Simulation summary

HI on (1×1)-H/Ru(0001), H at fcc sites, molecular adsorption, coverage 0.99 nm⁻² by rev-vdW-DF2 (remark: not checked against measurements) => adsorption energy (negative if bound) -0.22 eV
hydrogenated a-Si containing 10 atomic percent hydrogen (represented by H₁₂Si₁₀₈), reaction Si-Si + HF → Si-F + H-Si of one molecule with one Si-Si bond, Si bonded to 4 Si is attacked and Si bonded to 4 Si leaves, its back bonds at 102°, 114° and 118° to the one 2.45 Å bond chosen for a low TS by PBE0-D3(BJ) on r²SCAN+rVV10 geometries (remark: barely checked against measurements; a learned potential made the glass; other bonds change too; probably about 0.2 eV too low, to judge by coupled cluster on molecules; the highest of 4 saddles; a higher saddle may lie on the way) => energy barrier relative to the most stable pre-reaction complex at the bond 0.92 eV
a-Al₂O₃ (7.2 OH/nm²), band of the bend of OH bonded to two Al (the 6th highest in wavenumber of 6 such; one mode per cell), supercell cross-section 1.1 nm² by rev-vdW-DF2 (remark: not checked against measurements; one small patch, and a learned potential made the glass) => out-of-plane IR intensity per cell 44 km/mol
amorphous In2O3, In atom (neighbours O at 2.04, 2.14 and 2.17 Å; nearest metal In at 3.27 Å; 1.9 Å from the defect) with the most spin in its sphere at an O vacancy (charge +1; the missing O was bonded to 4 In; nearest metals In at 1.9 Å, In at 2.2 Å, In at 2.2 Å, In at 2.7 Å and In at 4.0 Å) by LAK on r²SCAN geometries (remark: a learned potential made the glass; it may ionize in a larger cell; this form is never the stable one in HSE06) => integrated s spin density within the atom's PAW sphere 0.123 electrons, α minus β p-electron population in the atom's PAW sphere 0.089 electrons, local d spin magnetization in the PAW sphere 0.000 electrons
zinc-blende GeSi [F-43m], interstitial N by HSE06 (remark: a lower state may be missing; this method missed its lab check) => most positive stable charge state 1 e, lower limit of the stable charge states -1 e
Ti-doped Σ19 (116)[1-10] symmetric tilt grain boundary of bcc Mo, number of solute atoms per unit GB area = 1.63 nm⁻² by PBEsol (remark: the same calculation in r2SCAN missed its lab check) => ΔE_seg of the lowest-energy segregation site vs. the most stable bulk Mo site (negative = favourable) -0.09 eV
the reaction SiCl2CH2CHCH2* → SiClCH2CHCH2* + Cl* on Ni/Si-terminated NiSi(111) by rev-vdW-DF2 => r(Si···Cl) of the scissile bond in the transition structure 2.81 Å, magnitude of the TS imaginary frequency with the slab atoms held fixed 81 cm-1, net Bader charge on the adsorbate in the activated complex -1.41 e, ZPE correction to E_a,fwd -0.02 eV
cubic GaSb (gallium antimonide) [No. 216], 1/2[1-10](111) slip, shuffle set, 3% compressive strain normal to the slip plane, including work against the constant normal stress by HSE06 on r²SCAN geometries (remark: not checked against measurements; the cell has little or no gap) => γ_usf, relaxed parallel as well as perpendicular to the slip plane 995 mJ/m²
4H-silicon carbide [No. 186], oxygen at an interstitial site complexed with a substitutional aluminum impurity at the silicon site, 4H polytype, charge 0, spin 1/2, on the quasi-cubic site of Si, about Cs symmetry, nucleus: C with 1 O at 1.37 Å, 2 Si at 1.82 Å and 1 Al at 2.36 Å, with the most spin by HSE06 => smallest-magnitude principal value of the ¹³C hyperfine tensor 9.95 MHz, middle principal component of the carbon-13 HFC tensor (ordered by magnitude) 13.4 MHz, ¹³C hyperfine principal value A_zz (largest in magnitude) 212 MHz, core spin-polarisation contribution to the ¹³C Fermi contact term -76.4 MHz
free-standing HfO₂ slab (parent phase: polar orthorhombic Pca21, orientation: (101), cation layers: 8), polar axis ∥ c, biaxial strain ε = -1.5%, 1 × (OH⁻ on the +P face, H⁺ on the −P face) added per 35 Å² surface cell by PBEsol on r²SCAN+rVV10 geometries (remark: not checked against measurements; sensitive to the arrangement of H) => vacuum level difference between the polar faces (positive minus negative) 0.10 eV
InGaZnO₄ in the amorphous state, O atom (bonded to 1 Ga and 2 Zn; 2.84 Å from the defect) at interstitial H (charge -1; as H on metal; nearest metals Ga at 1.6 Å, In at 2.1 Å, In at 2.7 Å, Zn at 3.3 Å and In at 3.4 Å) by r²SCAN (remark: not checked against measurements; a learned potential made the glass; usually not the lowest form at this charge; without the cell's charged background, about 0.2 eV higher per unit of positive charge; with the core hole its sign may differ) => initial-state O 1s core-level shift (CLS) from the mean O binding energy in the defect-free film -0.38 eV, O 1s BE shift (initial state only, same atom, defective minus pristine) 0.09 eV
amorphous In-Ga-Zn oxide (In:Ga:Zn = 2:1:3), In atom (bonded to 5 O; to 6 O without the defect; 2.51 Å from the defect) at interstitial H (charge -1; as a hydroxyl; nearest metals In at 2.5 Å, Zn at 2.7 Å, In at 2.8 Å, In at 2.8 Å and In at 3.1 Å) by HSE06 on r²SCAN geometries (remark: such values missed their lab check, which had only other elements; a learned potential made the glass; it may ionize in a larger cell; metals trap two of the electrons, and in HSE06 such forms are almost never as stable as charge +1; includes a lasting rearrangement of the glass) => C_Q (e²qQ/h) of ¹¹⁵In 377 MHz